Calculated properties

| compound | case | functional | bond length from Cd to the ligand's sulfuryl O [Å] | shortest bond length from Cd to water [Å] | longest bond length from Cd to water [Å] |
|---|---|---|---|---|---|
| [Cd(SO4)(H2O)5](aq) | octahedral, singlet, ligand bound by 1 sulfuryl O; ligand, in any protonation state: sulfate | B3LYP-D4/C-PCM with no outer waters | 2.282 | 2.343 | 2.353 |